Q: What does DFT-r2SCAN give for Nb4AuC3 (space group No. 194)?
A: The imaginary part of the interband dielectric function at 0.5 eV is 55, the imaginary part of the interband dielectric function at 0.75 eV is 42, the imaginary part of the interband dielectric function at 1 eV is 37, the imaginary part of the interband dielectric function at 1.25 eV is 45, the imaginary part of the interband dielectric function at 1.5 eV is 35 and the imaginary part of the interband dielectric function at 2 eV is 25.